Calculations on Hf-substituted Al$_{3}$Ti(110) (Al-terminated, one Al → Hf, site depth 4.0 Å) with r2SCAN+rVV10 on rescaled rev-vdW-DF2 geometries (remark: the same calculation in rev-vdW-DF2 missed its lab check on pure metals) yield an E$_{f}$(Hf_Al) with respect to solid Hf and Al of 0.56 eV.
Calculations on Ru in place of one Ni atom 0.7 Å below the Ni-terminated δ-Ni2Si(100) surface (axes b < a < c) with RPBE on rescaled rev-vdW-DF2 geometries (remark: the same calculation in rev-vdW-DF2 missed its lab check on pure metals; the clean slab may be magnetic) yield an E$_{f}$(Ru_Ni) vs. solid Ru and FM bulk Ni of 0.65 eV.
With RPBE on rescaled rev-vdW-DF2 geometries, we obtain for C substituting for one Ru atom at a depth of 3.0 Å in Ru(10-10) (C displaced from the lattice site after relaxation) (remark: the same calculation in rev-vdW-DF2 missed its lab check on pure metals) a substitutional incorporation energy (C supplied by gaseous CH$_{4}$ minus 2 H$_{2}$, displaced Ru going to crystalline Ru) of 4.54 eV and an E$_{segr}$ from a like site at 4.6 Å depth to this site (negative if exothermic) of -0.14 eV.
With r2SCAN+rVV10 on rescaled rev-vdW-DF2 geometries, we obtain for a single Cu-for-Si substitution 5.4 Å under the terminating Sc plane of ScSi(010) (axes c < a < b) (remark: the same calculation in rev-vdW-DF2 missed its lab check on pure metals; run without spin, though it may be magnetic) an E$_{f}$(Cu_Si) with respect to solid Cu and Si of 1.27 eV.
Calculations on P in place of one N atom 2.1 Å below the TiN(100) surface with BEEF-vdW on rescaled rev-vdW-DF2 geometries (remark: the same calculation in rev-vdW-DF2 missed its lab check on pure metals) yield a substitution energy (P taken from gaseous PH3 minus 3/2 H2, N returned to gaseous NH3 minus 3/2 H2) of 3.11 eV and an E$_{segr}$ from a like site at 4.3 Å depth to this site (negative if exothermic) of -0.04 eV.
With r2SCAN+rVV10 on rescaled rev-vdW-DF2 geometries, we obtain for boron replacing one titanium atom 1.0 Å below the silicon-terminated (021) face of C49-TiSi$_{2}$ (axes a < c < b, B relaxes off the site) (remark: the same calculation in rev-vdW-DF2 missed its lab check on pure metals; the real surface would probably be partly covered by its own adatoms; a host atom moved far off its site; metastable, as a structure with a displaced host atom lies lower) a formation energy of substitutional B at the Ti site relative to BH$_{3}$(g) − 3/2 H$_{2}$(g) and Ti(s) of 2.34 eV.
With BEEF-vdW on rescaled rev-vdW-DF2 geometries, we obtain for a substitutional P atom in the top layer of Rh(110) (remark: the same calculation in rev-vdW-DF2 missed its lab check on pure metals) a formation energy of substitutional P at the Rh site relative to PH$_{3}$(g) − 3/2 H$_{2}$(g) and Rh(s) of -2.23 eV and an E$_{segr}$ from a like site at 5.2 Å depth to this site (negative if exothermic) of -1.76 eV.
With BEEF-vdW on rescaled rev-vdW-DF2 geometries, we obtain for one magnesium atom replacing a host atom 1.9 Å beneath the (0001) face of ferromagnetic cobalt (remark: the same calculation in rev-vdW-DF2 missed its lab check on pure metals) an E$_{f}$(Mg_Co) vs. solid Mg and FM bulk Co of 0.78 eV and an E$_{segr}$ from a like site at 4.0 Å depth to this site (negative if exothermic) of 0.05 eV.
Calculations on N in place of one Ti atom 1.1 Å below the Si/Ti-terminated Ti5Si3(0001) surface (N relaxes off the site) with BEEF-vdW on rescaled rev-vdW-DF2 geometries (remark: the same calculation in rev-vdW-DF2 missed its lab check on pure metals; not fully relaxed; a whole plane shifted sideways, so it may depend on the slab's size) yield a formation energy of substitutional N at the Ti site relative to NH$_{3}$(g) − 3/2 H$_{2}$(g) and Ti(s) of 2.51 eV and an E$_{segr}$ from a like site at 3.8 Å depth to this site (negative if exothermic) of -1.07 eV.
With r2SCAN+rVV10 on rescaled rev-vdW-DF2 geometries, we obtain for one O atom filling a single Co vacancy 3.0 Å beneath the Co/Si-terminated (100) facet of CoSi (O displaced from the lattice site after relaxation) (remark: the same calculation in rev-vdW-DF2 missed its lab check on pure metals; the slab may have a lower magnetic state; the clean slab may be magnetic; run without spin, though it may be magnetic) a substitution energy E$_{sub}$ with μ_O = E(H$_{2}$O) − E(H$_{2}$) in the gas phase and μ_Co from FM bulk Co of 2.55 eV.
Calculations on substitutional Mg at a top-layer Al site of the Al/Ni-terminated NiAl(110) surface with RPBE on rescaled rev-vdW-DF2 geometries (remark: the same calculation in rev-vdW-DF2 missed its lab check on pure metals) yield an E$_{f}$(Mg_Al) with respect to solid Mg and Al of 0.38 eV and an E$_{segr}$ from a like site at 4.2 Å depth to this site (negative if exothermic) of -0.50 eV.
Calculations on Cu substituting for one Mo atom at a depth of 2.1 Å in Mo(110) with RPBE on rescaled rev-vdW-DF2 geometries (remark: the same calculation in rev-vdW-DF2 missed its lab check on pure metals) yield an E$_{f}$(Cu_Mo) with respect to solid Cu and Mo of 1.11 eV and an E$_{segr}$ from a like site at 4.4 Å depth to this site (negative if exothermic) of 0.05 eV.
With r2SCAN+rVV10 on rescaled rev-vdW-DF2 geometries, we obtain for Al in place of one Si atom in the top plane of the Si-terminated CoSi2(111) surface (remark: the same calculation in rev-vdW-DF2 missed its lab check on pure metals; the thin clean slab is slightly more stable with its upper planes slid) an E$_{f}$(Al_Si) with respect to solid Al and Si of 0.35 eV and an E$_{segr}$ from a like site at 6.1 Å depth to this site (negative if exothermic) of 0.10 eV.
Calculations on a single W-for-Mo substitution 0.1 Å deep in the Mo/Si-terminated (110) slab of tetragonal MoSi$_{2}$ with BEEF-vdW on rescaled rev-vdW-DF2 geometries (remark: the same calculation in rev-vdW-DF2 missed its lab check on pure metals) yield an E$_{f}$(W_Mo) with respect to solid W and Mo of 0.66 eV and an E$_{segr}$ from a like site at 4.6 Å depth to this site (negative if exothermic) of 0.21 eV.
Calculations on Al/Rh-terminated RhAl(110) with one Rh atom 0.2 Å below the surface replaced by Si with rev-vdW-DF2 (remark: this method missed its lab check on pure metals) yield an E$_{f}$(Si_Rh) with respect to solid Si and Rh of 1.56 eV and an E$_{segr}$ from a like site at 4.3 Å depth to this site (negative if exothermic) of -1.89 eV.
With r2SCAN+rVV10 on rescaled rev-vdW-DF2 geometries, we obtain for one O atom filling a single Ni vacancy 3.3 Å beneath the Ni/Si-terminated (010) facet of NiSi (b < a < c setting, O relaxes off-site) (remark: the same calculation in rev-vdW-DF2 missed its lab check on pure metals) a substitution energy E$_{sub}$ with μ_O = E(H$_{2}$O) − E(H$_{2}$) in the gas phase and μ_Ni from FM bulk Ni of 2.16 eV and an E$_{segr}$ from a like site at 5.0 Å depth to this site (negative if exothermic) of -0.19 eV.